Computed values

Calculations on cubic carborundum (space group No. 216) (in shear on (111) along [11-2], other stresses relaxed) with r²SCAN yield a distance between the Si-C neighbours that the load stretches most (at 17.5% shear strain) of 1.907 Å, a distance between the Si-C neighbours that the load stretches most (at 21% shear strain) of 1.916 Å, a distance between the Si-C neighbours that the load stretches most (at 24.5% shear strain) of 1.925 Å, a distance between the Si-C neighbours that the load stretches most (at 28% shear strain) of 1.935 Å, a distance between the Si-C neighbours that the load stretches most (at 31.5% shear strain) of 1.947 Å and a distance between the Si-C neighbours that the load stretches most (at 35% shear strain) of 1.960 Å.